HISS run on monoclinic HfO2 [P2_1/c], In substituting for Hf adjacent to a H interstitial defect, total spin moment of 1 μB in the -1 charge state and 0 μB in the -2 charge state, with a metastable structure in the -2 charge state (remark: one charge is never the lowest (negative U); a lower electronic state was found; the pair isn't bound at some charges; the host also self-traps holes; such values missed their lab check) finished: classical (Franck-Condon) emission energy for radiative hole capture at charge -2 = 5.65 eV
r2SCAN run on m-ZrO2, vanadium substituting for Zr, M_tot = 1 μ_B at q = 0, M_tot = 2 μ_B at q = -1 (remark: the host also self-traps holes; such energies were too low in their lab check) finished: classical (Franck-Condon) emission energy for radiative hole capture at charge -1 = 1.17 eV, vertical optical transition energy for hole ionization at q = 0 = 3.16 eV